First-principles data

When an intermediate minimum on the potential energy surface for the gas-phase ligand exchange TiHI₃ + BH₃ → TiH₂I₂ + BH₂I (total spin 0, having both the existing and the new bonds) is calculated with ωB97M-V//ωB97X-D3(BJ) (remark: not checked against measurements), the ΔH(298 K) relative to separated reactants is -101.1 kJ/mol.
When the gas-phase IrF₆ + In(CH₃)₃ ligand-exchange product complex before dissociation into Ir(CH₃)F₅ and In(CH₃)₂F (quartet state) is calculated with r2SCAN-D4//ωB97X-D3(BJ) (remark: not checked against measurements; strong spin-orbit coupling is left out), the ΔH(298 K) relative to separated reactants is -282.0 kJ/mol.
We ran r2SCAN-D4//ωB97X-D3(BJ) on the product complex of the gas-phase protolysis Ru(C2H5)Cp(CO)2 + PH3 → Ru(C2H5)(PH2)(CO)2 + CpH (spin singlet) (remark: not checked against measurements) and found that its ΔH(298 K) relative to separated reactants is 72.6 kJ/mol.
We ran r2SCAN-D4//ωB97X-D3(BJ) on the reactant complex of the gas-phase insertion MoH2(EtCp)2 + SiH2 → MoH(EtCp)2(SiH3) (spin singlet) (remark: not checked against measurements) and found that its ΔH(298 K) relative to separated reactants is -128.9 kJ/mol.
We ran PW6B95-D3(BJ)//ωB97X-D3(BJ) on the reactant complex of the gas-phase ligand exchange Sn(N(CH3)2)4 + BH3 → SnH(N(CH3)2)3 + BH2N(CH3)2 (spin singlet) (remark: not checked against measurements) and found that its ΔH(298 K) relative to separated reactants is -169.4 kJ/mol.
We ran r2SCAN-D4//ωB97X-D3(BJ) on an intermediate of the gas-phase protolysis Rh(hfac)(CO)2 + (CH3)2NNH2 → Rh(CH3N(CH3)NH)(CO)2 + Hhfac (singlet, whose only reacting bonds are the old H-N and the new Rh-N; Hhfac: hexafluoroacetylacetone (enol), hfac: hexafluoroacetylacetonate) (remark: not checked against measurements) and found that its ΔH(298 K) relative to separated reactants is 2.1 kJ/mol.
When the product complex of the gas-phase ligand exchange YCp3 + AlCl3 → YCp2Cl + AlCpCl2 (singlet) is calculated with PW6B95-D3(BJ)//ωB97X-D3(BJ) (remark: not checked against measurements), the ΔH(298 K) relative to separated reactants is -142.9 kJ/mol.
When an intermediate of the gas-phase oxidative addition MoHCp(CO)2 + H2 → MoH3Cp(CO)2 (total spin 0, having both the existing and the new bonds) is calculated with PBE0-D3(BJ)//ωB97X-D3(BJ) (remark: not checked against measurements), the ΔH(298 K) relative to separated reactants is -108.8 kJ/mol.
We ran PBE0-D3(BJ)//ωB97X-D3(BJ) on the product complex of the gas-phase abstraction Ir(MeCp)(chd) + O → Ir(cyclo[CH2CHCHCHCHCH])(MeCp) + OH (triplet; chd: 1,3-cyclohexadiene) (remark: not checked against measurements) and found that its ΔH(298 K) relative to separated reactants is -235.4 kJ/mol.
When the reactant complex of the gas-phase abstraction Ti(N(CH3)2)2Cl2 + H → Ti(CH3NCH2)(N(CH3)2)Cl2 + H2 (doublet state) is calculated with PBE0-D3(BJ)//ωB97X-D3(BJ) (remark: not checked against measurements), the ΔH(298 K) relative to separated reactants is -1.2 kJ/mol.
We ran r2SCAN-D4//ωB97X-D3(BJ) on the reactant complex of the gas-phase abstraction Ru(acac)2(CO)2 + CH3 → Ru(CH3C(O)CHC(CH2)O)(acac)(CO)2 + CH4 (doublet; acac: acetylacetonate) (remark: not checked against measurements) and found that its ΔH(298 K) relative to separated reactants is -6.4 kJ/mol.
We ran PBE0-D3(BJ)//ωB97X-D3(BJ) on the reactant complex of the gas-phase insertion SiH2I2 + GeH2 → GeH3SiHI2 (singlet) (remark: not checked against measurements) and found that its ΔH(298 K) relative to separated reactants is -58.2 kJ/mol.
We ran PW6B95-D3(BJ)//ωB97X-D3(BJ) on the pre-reaction complex of the gas-phase protolysis RuF₅ + HCOOH → Ru(HCOO)F₄ + HF (quartet state) (remark: not checked against measurements) and found that its ΔH(298 K) relative to separated reactants is -161.7 kJ/mol.
We ran PW6B95-D3(BJ)//ωB97X-D3(BJ) on the product complex of the gas-phase ligand exchange MoOF4 + Al(C2H5)3 → MoO(C2H5)F3 + Al(C2H5)2F (singlet) (remark: not checked against measurements) and found that its ΔH(298 K) relative to separated reactants is -216.8 kJ/mol.
When the pre-reaction complex of the gas-phase protolysis HfHF₃ + H₂ → HfH₂F₂ + HF (spin singlet) is calculated with PBE0-D3(BJ)//ωB97X-D3(BJ) (remark: not checked against measurements), the ΔH(298 K) relative to separated reactants is -1.9 kJ/mol.
We ran PW6B95-D3(BJ)//ωB97X-D3(BJ) on the reactant-side complex (gas-phase ligand exchange, TiH₃Br + BH₃ → TiH₄ + BH₂Br) (spin singlet) (remark: not checked against measurements) and found that its ΔH(298 K) relative to separated reactants is -253.2 kJ/mol.
We ran PBE0-D3(BJ)//ωB97X-D3(BJ) on the gas-phase Ga(CH₃)₃ + SiF₄ ligand-exchange product complex before dissociation into Ga(CH₃)₂F and SiF₃CH₃ (spin singlet) (remark: not checked against measurements) and found that its ΔH(298 K) relative to separated reactants is -35.7 kJ/mol.
We ran ωB97M-V//ωB97X-D3(BJ) on the reactant complex of the gas-phase oxidative addition Ru(acac)2(CO) + HI → RuH(acac)2I(CO) (singlet; acac: acetylacetonate) (remark: not checked against measurements) and found that its ΔH(298 K) relative to separated reactants is -53.7 kJ/mol.
We ran PBE0-D3(BJ)//ωB97X-D3(BJ) on the product complex of the gas-phase protolysis Rh(EtCp)(CO)2 + CH3SH → Rh(CH3S)(CO)2 + EtCpH (singlet; EtCpH: 1-ethylcyclopentadiene) (remark: not checked against measurements) and found that its ΔH(298 K) relative to separated reactants is 5.2 kJ/mol.
When an intermediate of the gas-phase ligand exchange Ir(acac)(cod) + AlCl3 → Ir(cod)Cl + Al(acac)Cl2 (singlet, with both the old and the new bonds; acac: acetylacetonate, cod: 1,5-cyclooctadiene) is calculated with r2SCAN-D4//ωB97X-D3(BJ) (remark: not checked against measurements), the ΔH(298 K) relative to separated reactants is -136.4 kJ/mol.
We ran ωB97M-V//ωB97X-D3(BJ) on an intermediate of the gas-phase protolysis Ru(C2H5)Cp(CO)2 + CH3CH(CH3)OH → Ru(CH3CH(CH3)O)Cp(CO)2 + C2H6 (singlet, in which the incoming O or N is bound to a CO's carbon, off the path) (remark: not checked against measurements) and found that its ΔH(298 K) relative to separated reactants is 40.3 kJ/mol.
When the product complex of the gas-phase ligand exchange Rh(acac)(cod) + SiH2I2 → Rh(cod)I + SiH2IOC(CH3)(CHC(CH3)(O)) (singlet; acac: acetylacetonate, cod: 1,5-cyclooctadiene) is calculated with PBE0-D3(BJ)//ωB97X-D3(BJ) (remark: not checked against measurements), the ΔH(298 K) relative to separated reactants is -97.1 kJ/mol.
When the product complex of the gas-phase protolysis Rh(EtCp)(cod) + N2H4 → Rh(NH2NH)(cod) + EtCpH (singlet; EtCpH: 1-ethylcyclopentadiene, cod: 1,5-cyclooctadiene) is calculated with ωB97M-V//ωB97X-D3(BJ) (remark: not checked against measurements), the ΔH(298 K) relative to separated reactants is 99.8 kJ/mol.
When an intermediate of the gas-phase ligand exchange NbH3Cp2 + AlCl3 → NbH3CpCl + AlCpCl2 (singlet, with both the old and the new bonds) is calculated with r2SCAN-D4//ωB97X-D3(BJ) (remark: not checked against measurements), the ΔH(298 K) relative to separated reactants is 25.3 kJ/mol.